We ran r2SCAN on HSE06 geometries on Hg on In's site in bixbyite In2O3 (Ia-3) (charge 0, spin 1/2, on the In site with 6 O at a mean 2.19 Å, about C2 symmetry, nucleus: In with 6 O at 2.16 to 2.19 Å, 2.19 Å from the atom with the most spin, mean of 2 alike) (remark: the isotropic part lacks core polarization) and found that its A<sub>iso</sub>(¹¹⁵In) is -39.1 MHz and its anisotropic ¹¹⁵In hyperfine interaction constant b (A∥ = a + 2b) is 1.39 MHz.